DFT-r2SCAN run on Sr3Zn9Ga2 (space group Immm, no. 71) finished: density of states at the Fermi level = 0.40 per eV per atom
DFT-r2SCAN run on Ba2GaSi (space group Amm2, no. 38) finished: hydrostatic bulk modulus = 27.6 GPa